Calculated properties

PBEsol run on SiGeCO6 (P2) (remark: doubtful: the cell and its end members may not have kept one structure) finished: mixing enthalpy with respect to C222 Si₂GeO₆ and C222 GeC₂O₆ = -23.71 meV/atom